Simulation summary

Task: estimate the GGA-PBE result for PdNi3 (Cmmm, orthorhombic).
Answer: volume 12.1 Å³/atom

Q: What does GGA-PBE give for Hg5Se2Te3 (C2, monoclinic) (biaxially strained by -1.5% in the (001) plane)?
A: The volume is 33.9 Å³/atom.

Task: estimate the GGA-PBEsol result for Hf4Mo2CN5 (P-3m1).
Answer: volume 10.9 Å³/atom

Task: estimate the PET-MAD-S 1.6 (machine-learned potential) result for WAl2 (Fm-3m, cubic).
Answer: volume 18.4 Å³/atom